Calculated properties

chalcopyrite cadmium silicon arsenide (space group I-42d)
functional: HSE06+D3
lattice constant a: 5.839 Å
lattice constant c: 10.792 Å
expt.: a = 5.883 Å (chalcopyrite, 298 K)

antifluorite magnesium stannide
functional: PBE+D3
lattice constant a: 6.712 Å
expt.: a = 6.77 Å (fluorite type)